amorphous HfO2 with 6.7 OH per nm², inhibitor layer of bis(dimethylamino)dimethylsilane (bound by SiMe2(NMe2)2 + H* → SiC4H12N* + C2H7N), 1.19 nm² cell by ωB97M-V//r2SCAN+rVV10 (remark: r2SCAN+rVV10 missed its lab check on layers' densities and losses; one patch of a glass that a learned potential made; sensitive to the site; the full layer is bonded otherwise than a lone molecule) -> saturated surface coverage, with filling stopped when sites run out or the energy gain per further molecule is more than 0.6 eV below that of the first 2.5 molecules per nm²
amorphous Al2O3 with 7.2 OH per nm², inhibitor layer of (tert-butyl)(dimethylamino)dimethylsilane (bound by SiMe2(tBu)(NMe2) + H* → SiC6H15* + C2H7N), 1.11 nm² cell by rev-vdW-DF2//r2SCAN+rVV10 (remark: r2SCAN+rVV10 missed its lab check on layers' densities and losses; one patch of a glass that a learned potential made; the slab has a lower form; this layer may not form) -> saturated surface coverage, with filling stopped when sites run out or the energy gain per further molecule is more than 0.6 eV below that of the first 1.8 molecules per nm²
amorphous SiO2 with a surface F density of 4.1 nm⁻², inhibitor layer of (dimethylamino)trimethylsilane (bound by SiMe3(NMe2) → SiC3H9* + C2H6N*, opening a bond of the surface), 1.45 nm² cell by HSE06-D3(BJ)//r2SCAN+rVV10 (remark: r2SCAN+rVV10 missed its lab check on layers' densities and losses; one more molecule would fit; one patch of a glass that a learned potential made; sensitive to the site; the slab has a lower form; this layer may not form) -> saturated surface coverage, with filling stopped when sites run out or the energy gain per further molecule is more than 1.5 eV below that of the first 0.7 molecules per nm²
bare Ru(0001), inhibitor layer of butanal (bound by butanal → C4H7O* + ½ H2), 1.57 nm² cell by r2SCAN+rVV10 (remark: this method missed its lab check on layers' densities and losses) -> saturated surface coverage, with filling stopped when sites run out or the energy gain per further molecule is more than 1.3 eV below that of the first 3.8 molecules per nm²
bare Cu(111), inhibitor layer of butylsilane (bound by SiH3(nBu) → SiC4H11* + ½ H2), 1.48 nm² cell by r2SCAN+rVV10 (remark: this method missed its lab check on layers' densities and losses; a denser layer of further products may form) -> saturated surface coverage, with filling stopped when sites run out or the energy gain per further molecule is more than 0.8 eV below that of the first 6.1 molecules per nm²
clean (110) surface of tungsten, inhibitor layer of CF3COOH (bound by CF3COOH → C2OF3* + O* + ½ H2), 1.48 nm² cell by RPBE//r2SCAN+rVV10 (remark: r2SCAN+rVV10 missed its lab check on layers' densities and losses; the first product reacted further) -> saturated surface coverage, with filling stopped when sites run out or the energy gain per further molecule is more than 2.0 eV below that of the first 3.4 molecules per nm²
clean (110) surface of molybdenum, inhibitor layer of C6H6 (bound by C6H6 → C6H5* + ½ H2), 1.54 nm² cell by RPBE//r2SCAN+rVV10 (remark: r2SCAN+rVV10 missed its lab check on layers' densities and losses) -> saturated surface coverage, with filling stopped when sites run out or the energy gain per further molecule is more than 2.0 eV below that of the first 2.6 molecules per nm²
clean TiN(100) surface, inhibitor layer of butylphosphonic acid (bound by BuPO3H2 → PC4H10O3* + ½ H2), 1.78 nm² cell by RPBE//r2SCAN+rVV10 (remark: r2SCAN+rVV10 missed its lab check on layers' densities and losses; its electronic state is in doubt) -> saturated surface coverage, with filling stopped when sites run out or the energy gain per further molecule is more than 2.0 eV below that of the first 5.6 molecules per nm²
amorphous Si3N4 with 4.3 NH2 and 4.3 NH per nm², inhibitor layer of butanal (bound by butanal → C4H8O*, opening a bond of the surface), 1.16 nm² cell by HSE06-D3(BJ)//r2SCAN+rVV10 (remark: r2SCAN+rVV10 missed its lab check on layers' densities and losses; one more molecule would fit; one patch of a glass that a learned potential made; the slab has a lower form; this layer may not form) -> saturated surface coverage, with filling stopped when sites run out or the energy gain per further molecule is more than 0.5 eV below that of the first 0.9 molecules per nm²
Cu2O(100) with 5.6 bridging OH per nm² (a model of copper's native oxide), inhibitor layer of acetylacetone (enol) (bound by Hacac + OH* → C5H7O2* + H2O), 1.43 nm² cell by HSE06-D3(BJ)//r2SCAN+rVV10 (remark: r2SCAN+rVV10 missed its lab check on layers' densities and losses) -> saturated surface coverage, with filling stopped when sites run out or the energy gain per further molecule is more than 0.5 eV below that of the first 2.8 molecules per nm²
hydroxylated ZrO2(-111) in the monoclinic phase, with 4.5 bridging OH/nm², inhibitor layer of (dimethylamino)trimethylsilane (bound by SiMe3(NMe2) + H* → SiC3H9* + C2H7N), 1.33 nm² cell by optB88-vdW//r2SCAN+rVV10 (remark: r2SCAN+rVV10 missed its lab check on layers' densities and losses) -> saturated surface coverage, with filling stopped when sites run out or the energy gain per further molecule is more than 0.5 eV below that of the first 3.0 molecules per nm²